1. Gd3FeO6 (space group Cmc21): r2SCAN density 7.47 g/cm³, energy above competing phases 0 meV/atom, cohesive energy 6.61 eV/atom
2. Sr2CaPd (space group Pnma): r2SCAN density 3.63 g/cm³, energy above competing phases 20 meV/atom, cohesive energy 2.81 eV/atom, states at Fermi level 0.60 per eV per atom
3. NiFeNbO4F2 (space group Pm, no. 6): r2SCAN+U density 5.09 g/cm³, energy above competing phases 34 meV/atom
4. tapiolite-(Mn) (MnTa2O6): r2SCAN density 8.05 g/cm³, energy above competing phases 8 meV/atom, cohesive energy 6.91 eV/atom; vs measured: MnTa2O6 (tantalite, Pbcn): density = 8.1 g/cm³
5. HfTiN (space group Cmmm, no. 65): r2SCAN density 9.64 g/cm³, energy above competing phases 19 meV/atom, cohesive energy 6.67 eV/atom, states at Fermi level 0.42 per eV per atom
6. α-Ta2C: r2SCAN density 14.99 g/cm³, cohesive energy 8.54 eV/atom, states at Fermi level 0.21 per eV per atom; vs measured: density = 15.1 g/cm³ (298 K); Ta2C (hexagonal): cohesive energy = 8.58 eV per atom (atomization energy from thermochemical data at 298 K)
7. La3ZrPd12 (space group Im-3m, no. 229): r2SCAN density 10.35 g/cm³, energy above competing phases 6 meV/atom, cohesive energy 4.99 eV/atom, states at Fermi level 0.22 per eV per atom
8. HfSiTe (space group P4/nmm, no. 129): optB86b-vdW density 8.47 g/cm³, energy above competing phases -30 meV/atom, states at Fermi level 0.22 per eV per atom; vs measured: density = 8.47 g/cm³ (calculated from lattice parameters)
9. Sn5Te4S (space group R3m, no. 160): r2SCAN+rVV10 density 6.27 g/cm³, energy above competing phases 29 meV/atom, cohesive energy 3.34 eV/atom
10. TmCo3Be2 (space group P6/mmm): r2SCAN density 8.24 g/cm³, energy above competing phases -11 meV/atom, states at Fermi level 0.42 per eV per atom
11. LiCaUF8 (space group I-4, no. 82): r2SCAN+U density 4.86 g/cm³, energy above competing phases 56 meV/atom
12. Ag2ZnGeS4 (space group Pc): r2SCAN density 4.64 g/cm³, energy above competing phases -18 meV/atom, cohesive energy 3.33 eV/atom; vs measured: Ag2ZnGeS4 (tetragonal): density = 4.6799 g/cm³ (calculated from X-ray lattice parameters)
13. GeSi2O6 (space group C2, no. 5): r2SCAN density 3.22 g/cm³, energy above competing phases 34 meV/atom, cohesive energy 5.92 eV/atom
14. Rb2InGe4As7 (space group Cm, no. 8): r2SCAN+rVV10 density 4.73 g/cm³, energy above competing phases 37 meV/atom, cohesive energy 3.25 eV/atom, states at Fermi level 0.09 per eV per atom
15. Ba2Al (space group C2/m, no. 12): r2SCAN+rVV10 density 3.56 g/cm³, energy above competing phases 41 meV/atom, cohesive energy 2.87 eV/atom, states at Fermi level 0.916 per eV per atom
16. Ru5Si3 (space group Pbam, no. 55): r2SCAN density 9.52 g/cm³, energy above competing phases 38 meV/atom, cohesive energy 6.14 eV/atom, states at Fermi level 0.66 per eV per atom
17. Nb2Se9 (space group P-1): r2SCAN+rVV10 density 5.21 g/cm³, energy above competing phases -6 meV/atom, cohesive energy 4.03 eV/atom
18. Sr3Ga4O9 (space group P-1): r2SCAN density 4.70 g/cm³, energy above competing phases -9 meV/atom, cohesive energy 5.19 eV/atom
19. NaP (space group P212121, no. 19): r2SCAN density 2.11 g/cm³, energy above competing phases -21 meV/atom, cohesive energy 2.74 eV/atom
20. YNi2B2C (space group I4/mmm): PBEsol density 6.29 g/cm³, energy above competing phases -33 meV/atom, states at Fermi level 0.54 per eV per atom
21. huntite-type YGa3(BO3)4 (space group R32, no. 155): r2SCAN density 4.62 g/cm³, energy above competing phases 5 meV/atom, cohesive energy 6.17 eV/atom
22. BiSbTeSe2 (space group R3m): r2SCAN density 6.57 g/cm³, energy above competing phases 1 meV/atom, cohesive energy 2.74 eV/atom
23. RuAuBe2 (space group Fm-3m, no. 225): r2SCAN+rVV10 density 11.71 g/cm³, energy above competing phases 52 meV/atom, cohesive energy 4.83 eV/atom, states at Fermi level 0.25 per eV per atom
24. CuSbSe (space group Pmn21): r2SCAN density 6.84 g/cm³, energy above competing phases 62 meV/atom, cohesive energy 3.09 eV/atom, states at Fermi level 0.34 per eV per atom
25. Hg2SeS (space group P-4m2): r2SCAN density 7.66 g/cm³, energy above competing phases 23 meV/atom, cohesive energy 1.83 eV/atom, states at Fermi level 0.01 per eV per atom
26. BiIn4Te3 (space group I4/mmm, no. 139): r2SCAN+rVV10 density 7.35 g/cm³, energy above competing phases 26 meV/atom, cohesive energy 2.89 eV/atom, states at Fermi level 0.35 per eV per atom
27. HfZrN2 (space group P63/mmc): r2SCAN density 10.41 g/cm³, energy above competing phases -34 meV/atom, cohesive energy 7.40 eV/atom, states at Fermi level 0.06 per eV per atom
28. TiTc2Sb (space group Fm-3m): r2SCAN density 9.70 g/cm³, energy above competing phases -52 meV/atom, states at Fermi level 0.51 per eV per atom
29. ScAlO3 perovskite: r2SCAN density 4.29 g/cm³, energy above competing phases 15 meV/atom, cohesive energy 6.80 eV/atom; vs measured: density = 4.28 g/cm³ (perovskite)
30. cubic Laves phase PrPt2: r2SCAN density 14.96 g/cm³, energy above competing phases -54 meV/atom, states at Fermi level 0.26 per eV per atom
31. Ca2Cu3Ga6 (space group R-3c, no. 167): r2SCAN density 6.06 g/cm³, energy above competing phases 33 meV/atom, cohesive energy 3.35 eV/atom, states at Fermi level 0.31 per eV per atom
32. Dy2ZnS4 (space group Pnma, no. 62): r2SCAN+rVV10 density 5.21 g/cm³, energy above competing phases 38 meV/atom